| Formula | Symmetry | Case | Theory | Remark | Result |
|---|---|---|---|---|---|
| TS1 (Si(OSiH3)F2-OSiH3 + NH3, Si–O cleavage, SiO2 cluster model, aq.) | - | 3 further explicit waters, etchant at 1 mol/L, associative path; at this point: Si-N forms | ωB97M-V/SMD//B3LYP-D4 | - | Si-O Wiberg bond order (bond to the leaving group) 0.78; intrinsic atomic orbital charge on the central Si 2.03 e; intrinsic atomic orbital charge on the leaving O -1.01 e; Si-N Wiberg bond order (forming bond) 0.12 |
| substrate-free ultrathin film of anatase-type TiO2 (parent space group I41/amd, (001) orientation, 3 cation layers) | - | bare | r2SCAN+rVV10 | not checked against measurements | mean bond length in cation layer 1 (counted from the surface, mean of both faces) 1.880 Å; mean bond length in cation layer 2 (counted from the surface, mean of both faces) 1.944 Å |
| L12 NbRu3 | - | - | PBEsol | not checked against measurements | ballistic conductance per area (across the (001) plane) 1.55 ×10¹⁵ S/m²; ballistic conductance per area (across the (110) plane) 1.55 ×10¹⁵ S/m²; ballistic conductance per area (across the (111) plane) 1.57 ×10¹⁵ S/m²; ballistic conductance per area (mean over all planes) 1.57 ×10¹⁵ S/m² |
| gas-phase abstraction Cu(acac)2 + CH3 → Cu(CH3C(O)CHC(CH2)O)(acac) + CH4 | - | acac: acetylacetonate | ωB97X-D3(BJ) | - | C-H distance (reacting bond in the first reactant) 1.10 Å; C-H Mayer bond order (reacting bond in the first reactant) 0.95; Hirshfeld charge on the Cu in the first reactant 0.65 e; Hirshfeld charge on the C at the reaction site in the first reactant -0.11 e |
| Zn/Si co-substituted wurtzite Al0.67Sc0.33N with cation-site fractions of 8.33% Zn and 8.33% Si | - | stress-free, one quasi-random Al24Sc16Si4Zn4N48 cell | HSE06 | this method missed its lab check | calculated band gap (counting any defect levels) 3.76 eV |
| gas-phase Ta(SH)4 fragmentation yielding Ta(SH)3 and SH | - | - | PBE0-D3(BJ)//ωB97X-D3(BJ) | not checked against measurements; a ground state's spin is unsure | bond dissociation energy at 0 K 3.85 eV |
| reaction HI* + Br* → HBr* + I* on Mo(110) precovered with 6.2 I per nm² | - | 1.12 nm² cell | r2SCAN+rVV10//rev-vdW-DF2 | the same calculation in rev-vdW-DF2 missed its lab check on clean surfaces' barriers; only an estimate, as no saddle converged | activation barrier from the separately adsorbed reactants 1.71 eV; reverse activation barrier from the separately adsorbed products 1.73 eV; energy of the transition state less that on the clean surface, both relative to the gas 2.87 eV |
| SeO2⁺ + Br + 2e⁻ channel in electron ionization of gaseous SeO2Br | - | - | CCSD(T)//ωB97X-D3(BJ) | not checked against measurements | thermochemical threshold energy at 0 K 11.75 eV |
| α-cristobalite SiO2(101) with 4.9 single silanols per nm² | - | reaction O-H* + Ni(acac)2 → O-Ni(acac)* + Hacac (first ligand exchange), 1.63 nm² cell | HSE06-D3(BJ)//r2SCAN+rVV10 | r2SCAN+rVV10 missed its lab check on barriers; a spin crossing wasn't calculated | overall barrier (largest rise from any state to a later one, desorption included) 1.17 eV |
| 4H-SiC | P63mc | interstitial W, net spin 0 μB at charge +2 and 1 μB at charge +1 | HISS | such values missed their lab check | relaxation energy (charge +2, from the geometry of charge +1) 0.42 eV; Huang Rhys factor (charge +2, from the geometry of charge +1) 15; effective phonon energy (charge +2, along the +2/+1 configuration coordinate) 24 meV; relaxation energy (charge +1, from the geometry of charge +2) 0.50 eV; Huang Rhys factor (charge +1, from the geometry of charge +2) 14; effective phonon energy (charge +1, along the +2/+1 configuration coordinate) 31 meV |
| β-silicon nitride | - | titanium-on-silicon substitution, net spin 1 μB at charge -1 and 2 μB at charge -2 | DD-r2SCAN | such values missed their lab check | vertical emission energy if radiative (electron capture at charge -1) 0.27 eV; vertical photoionization energy (electron release from charge -2) 1.87 eV; vertical emission energy if radiative (hole capture at charge -2) 5.09 eV; vertical photoionization energy (hole release from charge -1) 6.69 eV |
| gas-phase dissociative ionization e⁻ + SiCl3(NHMe) → SiCl3 + NHMe⁺ (rearranged) + 2 e⁻ | - | - | B2GP-PLYP-D3(BJ)//ωB97X-D3(BJ) | not checked against measurements | thermochemical threshold energy at 0 K 10.37 eV |
| vacuum-separated HfO2 (011) slab containing 6 cation planes and constructed from the non-centrosymmetric orthorhombic structure (space group Pca2_1) | - | polar axis c, 1×2 cell, with 1 × (O²⁻ added on the positive face and O²⁻ taken off on the negative face) per 74 Å² cell | r2SCAN+rVV10 | not checked against measurements | surface stress along the cell's 5.22 Å edge (positive if tensile) -0.51 N/m; surface stress perpendicular to the cell's 5.22 Å edge (positive if tensile) 6.51 N/m; magnitude of the shear surface stress along the cell's 5.22 Å edge 0.27 N/m |
| non-crystalline In-Zn oxide of metal composition In:Zn = 1:3 | - | O atom (bonded to 2 In and 1 Zn at 2.00 to 2.12 Å), defect-free, quenched sample 3 | r2SCAN with semicore states | such values missed their lab check; a learned potential made the glass | quadrupole coupling C_Q of ¹⁷O 4.04 MHz |
| As + SiH3 dissociation channel of the isolated As(SiH3) molecule | - | - | CCSD(T)//ωB97X-D3(BJ) | not checked against measurements | bond dissociation energy at 0 K 2.30 eV |
| nickel monosilicide | Pnma, #62 | boron trapped by the silicon vacancy, B next to 6 Ni and 2 Si | RPBE on rescaled r2SCAN geometries | not checked against measurements | binding energy of interstitial B to the vacancy (positive if they attract, without zero-point energy) 2.16 eV; binding energy of interstitial B to the vacancy (positive if they attract, with zero-point energy from r2SCAN) 2.19 eV |
| HfF4 bulk | C2/c | etch reaction HfF4(s) + 3 Hhfac(g) → HfF(hfac)3(g) + 3 HF(g) | rev-vdW-DF2//r2SCAN+rVV10 | only r2SCAN+rVV10 has a lab check's verdict | overall reaction energy per atom removed 1.72 eV |
| aqueous cleavage of the Y-O bond of Y(OH)2(H2O)-OSi(OH)3 (a cluster model of a silicate of Y) by water | - | 3 further explicit waters, in pure water, hydrolysis | ωB97M-V/SMD//B3LYP-D4 | this method missed its lab check; includes the metal's uptake of water; the metal may hold too few waters; forms with a further bridge, which can be much lower, were left out | Gibbs energy of the reactant complex relative to the separated reactants (25 °C) -44.2 kJ/mol; Gibbs energy of the transition state relative to the separated reactants (Y-O breaks, 25 °C) 4.3 kJ/mol; Gibbs energy of the product complex relative to the separated reactants (25 °C) -25.2 kJ/mol |
| tantalum disilicide | P6222, #180 | vacancy on the tantalum sublattice | r2SCAN + dilute-defect thermodynamics | this method missed its lab check on diffusion in compounds | effective (Arrhenius) formation energy at 300 °C (stoichiometric crystal) 2.00 eV; effective (Arrhenius) formation energy at 300 °C (0.2 at.% excess Si) 0.00 eV; effective (Arrhenius) formation energy at 300 °C (0.2 at.% excess Ta) 4.26 eV |
| gas-phase reaction Ni(acac)2 → Ni(acac)(CH3) + CH3C(O)CHCO | - | acac: acetylacetonate | RPBE//PBE0-D3(BJ) | the same calculation in ωB97M-V missed its lab check on main-group barriers; the saddle lies below the separated products; a ground state's spin is unsure; a bond opens before this saddle, over an unknown barrier; the products need a change of spin | activation enthalpy at 298 K (one step) 169.8 kJ/mol |
| gas-phase reaction GaEt3(NMe3) → GaEt3 + NMe3 | - | - | a collision-limit estimate on CCSD(T)//PBE0-D3(BJ) | not checked against measurements | log10 of an upper bound on the high-pressure rate constant in s⁻¹ (200 °C) 8.7; log10 of an upper bound on the high-pressure rate constant in s⁻¹ (300 °C) 10.4; log10 of an upper bound on the high-pressure rate constant in s⁻¹ (400 °C) 11.5 |
| bare Co(0001) surface | - | bis(ethylcyclopentadienyl)ruthenium adsorbed on a full inhibitor layer of acetylacetone (enol) (bound by Hacac → C5H7O2* + ½ H2; 2.7 per nm²), 1.47 nm² cell | rev-vdW-DF2//r2SCAN+rVV10 | not checked against measurements | molecular adsorption energy (negative if bound) -0.66 eV |
| bare Cu(111) | - | reaction C6H6N* + H2O → aniline + OH* at a full inhibitor layer of aniline (bound by aniline → C6H6N* + ½ H2; 5.4 per nm²), 1.48 nm² cell, gas at 10 Pa | transition-state theory on optB88-vdW//r2SCAN+rVV10 | r2SCAN+rVV10 missed its lab check on layers' densities and losses; the loss may only thin the layer; the reference surface relaxed to a lower form | log10 of the net rate per site in s⁻¹, ignoring competing reactions (150 °C) -1.5; log10 of the net rate per site in s⁻¹, ignoring competing reactions (250 °C) -1.0; log10 of the net rate per site in s⁻¹, ignoring competing reactions (350 °C) -0.7; log10 of the net rate per site in s⁻¹, ignoring competing reactions (450 °C) -0.5 |
| HCO_ad → CH_ad + O_ad on RhSi(011) (MnP-type, Si-terminated, axes b < a < c) | - | - | r2SCAN+rVV10//rev-vdW-DF2 | the same calculation in rev-vdW-DF2 missed its lab check | activation barrier from the adsorbed reactant 1.25 eV |